Calculated properties

At the r2SCAN+rVV10 level, Cr on the vanadium site (Cr_V) in hexagonal TaNb₂VN₄ (P-6m2) (site fraction 1/4) shows a ΔE_sub of 1.96 eV.
According to PBEsol, Au on the B site (Au_B) in hexagonal Mg₃BN₃ (site fraction 1/6) has a ΔE_sub of 4.99 eV.
According to PBEsol, Zn on the Ga site (Zn_Ga) (next to 2 As and 2 Bi) in monoclinic Ga₄As₃Bi (C2) (site fraction 1/24) has a ΔE_sub of 0.24 eV.
According to HSE06, Si on the Al site (Si_Al) (site 2 of 2) in tetragonal InGaAl₂P₄ (I-4) (site fraction 1/10) (remark: doubtful: it includes the strain energy of another functional's geometry) has a ΔE_sub of 2.37 eV.